{"formula": "ScZr3O (100) surface", "sg": "Pm-3m", "xc": "r²SCAN", "surface energy [J/m2]": 1.45}
{"formula": "CaIrSn2 (112) surface", "sg": "Cmcm", "xc": "r²SCAN", "surface energy [J/m2]": 0.88}